Simulation summary

Q: What does r2SCAN give for the BiAsSe (110) surface in Pnma (thickness t = 5.2 Å)?
A: The calculated minimum direct band gap is 1.280 eV.

Task: estimate the r2SCAN result for neutral Zr_Cu in ZrRhCuSi2 in I-4m2 (25-atom supercell, referenced to the pure elements).
Answer: E_f 0.48 eV

Q: What does PET-MAD-S 1.6 (machine-learned potential) give for MgAu2AgAl2 in P-3m1 (remark: without LO-TO splitting)?
A: The ω_max(Γ) is 264 cm-1.

Q: What does PBEsol give for Hf_La in LaMnNP in P4/nmm (1-in-8 replacement)?
A: The DOS near EF (about ±0.4 eV) is 0.476 states/eV per atom, the electron spin polarization in an energy window around EF is -14.77 %, the net μ_spin per cell is 10.32 Bohr magnetons and the maximum spin magnetic moment on a single atom is 1.399 Bohr magnetons.

Task: estimate the HSE06 result for a (10-10) film of Zr6CuAs2 (about 13 Å thick (on the ordered crystal's own axes), with Ti for the outermost Zr) (remark: doubtful).
Answer: work function φ 3.56 eV

Task: estimate the HSE06 result for Sr2HfZrO6 in P4/m.
Answer: calculated band gap Eg 4.84 eV

Q: What does LDA give for CaZn2AlSi in Imm2?
A: The DOS near EF (about ±0.2 eV) is 0.202 states/eV per atom.

Q: What does PBEsol give for the (10-10) surface of Sc3CoGa3Sn2 in P-62m (18.0 Å film)?
A: The DOS near EF (about ±0.2 eV) is 0.390 states/eV per atom.

Task: estimate the r2SCAN+SOC result for Ag_Zn in CdHg2ZnTe4 in P-42m (1-in-4 replacement) (remark: doubtful: it includes the strain energy of another functional's geometry).
Answer: substitutional energy 1.05 eV

Task: estimate the BEEF-vdW result for Y3CuZn2 in P4/mmm.
Answer: DOS near EF (about ±0.2 eV) 1.020 states/eV per atom

Task: estimate the HSE12 result for the V2WFe (110) surface in Fm-3m (thickness t = 8.3 Å) (remark: doubtful).
Answer: DOS near EF (about ±0.2 eV) 0.413 states/eV per atom

Task: estimate the SCAN+rVV10 result for Sn3SiSe6O2 in C222 (remark: doubtful: it includes the strain energy of another functional's geometry).
Answer: energy relative to the composition-weighted average of Sn3SiO8 and Sn3SiSe8 in their C222 forms 121.0 meV per atom

Task: estimate the SG4 result for Si_P (site 2 of 3) in In3Ga4P3As4 in Cm (1-in-9 replacement).
Answer: calculated gap between the highest occupied and lowest unoccupied levels 0.000 eV

Q: What does PBEsol give for Ga_Al in Ru2IrCuAl4 in P4/mmm (1-in-16 replacement)?
A: The DOS near EF (about ±0.4 eV) is 0.328 states/eV per atom.

Q: What does r2SCAN give for the YScPd2 (110) surface in P4/mmm (thickness t = 4.7 Å) (remark: doubtful)?
A: The DOS near EF (about ±0.2 eV) is 0.782 states/eV per atom.

Q: What does SevenNet-0 (machine-learned potential) give for neutral As_In (site 4 of 7) in In7P4As3 in Cm (42-atom supercell, referenced to the pure elements)?
A: The E_f is 0.91 eV.

Task: estimate the r2SCAN result for Rb_Ba (5-fold site) in tribarium tungstate in C2/m (1-in-12 replacement).
Answer: net μ_spin per cell 0.994 Bohr magnetons and maximum spin magnetic moment on a single atom 0.121 Bohr magnetons

Q: What does PET-MAD-S 1.6 (machine-learned potential) give for SrAgCu2 in R3m?
A: The ΔEf is -0.07 eV per atom.

Q: What does r2SCAN give for As_Sn in Hf3Zr3MnSn2 in P-62m (25% As doping)?
A: The DOS near EF (about ±0.4 eV) is 0.927 states/eV per atom.

Q: What does HSE06 give for neutral Cu_i in La3MoO6 in R-3 (simulation box of 40 atoms) (remark: not the ground state; doubtful: two programs disagree under PBEsol)?
A: The net μ_spin per cell is 11 Bohr magnetons.

Q: What does HSE06 give for neutral V_Nb in NbSiC2 in Pmn21 (simulation box of 32 atoms)?
A: The DOS near EF (about ±0.4 eV) is 0.168 states/eV per atom.

Q: What does r2SCAN give for LiCuGa2Se4 in I-42m?
A: The calculated band gap Eg is 0.87 eV.

Task: estimate the evGW0@PBEsol result for SrS3 in P-421m.
Answer: calculated band gap Eg 2.89 eV

Task: estimate the r2SCAN result for a neutral O interstitial in MgCu5Ga2 in P4/mmm (32-atom cell).
Answer: DOS near EF (about ±0.4 eV) 0.249 states/eV per atom